Relaxed structures from a DFT study of the gas-phase ligand exchange Nb(CH3)3Cl2 + SiH3N(CH3)2 → Nb(N(CH3)2)(CH3)3Cl + SiH3Cl

They can include metastable forms and fragments. Learned potentials proposed many of the starting structures.

A free molecule (5 C, 1 Cl, 15 H, 1 N and 1 Nb atoms, singlet), relaxed in ωB97X-D3(BJ):
23
pbc="F F F"
Nb -0.347 0.148 -0.573
C -1.52 0.027 1.273
H -1.401 -0.976 1.72
H -1.131 0.759 2.004
H -2.597 0.217 1.136
C -1.631 -1.471 -1.156
H -1.175 -2.024 -1.992
H -1.85 -2.158 -0.325
H -2.58 -1.033 -1.512
C -1.064 2.172 -0.558
H -1.108 2.598 0.456
H -2.082 2.17 -0.985
H -0.425 2.797 -1.202
C 2.237 0.801 0.69
H 1.767 1.789 0.551
H 3.196 0.802 0.143
H 2.441 0.671 1.768
N 1.359 -0.244 0.198
C 1.861 -1.601 0.297
H 1.126 -2.309 -0.119
H 2.043 -1.88 1.35
H 2.802 -1.717 -0.269
Cl 0.082 0.462 -2.898

The reactants' complex (5 C, 2 Cl, 18 H, 1 N, 1 Nb and 1 Si atoms, singlet), relaxed in ωB97X-D3(BJ):
28
pbc="F F F"
Nb 0.708 0.537 0.415
C 0.779 0.913 -1.723
H -0.192 1.248 -2.109
H 1.111 0.02 -2.278
H 1.502 1.722 -1.905
C 2.801 0.222 -0.095
H 3.254 1.121 -0.539
H 2.834 -0.593 -0.839
H 3.387 -0.086 0.78
C 1.675 1.744 1.924
H 2.523 1.228 2.392
H 0.92 1.979 2.693
H 2.016 2.691 1.476
Cl -0.755 2.407 0.453
Cl 0.959 -1.391 1.744
C -2.211 -0.613 1.175
H -3.125 -1.217 1.042
H -1.649 -1.002 2.032
H -2.502 0.428 1.376
N -1.371 -0.655 -0.049
C -2.171 -0.109 -1.176
H -2.314 0.971 -1.039
H -1.655 -0.283 -2.128
H -3.153 -0.607 -1.22
Si -0.907 -2.337 -0.479
H -0.951 -3.235 0.688
H 0.412 -2.299 -1.149
H -1.924 -2.802 -1.46
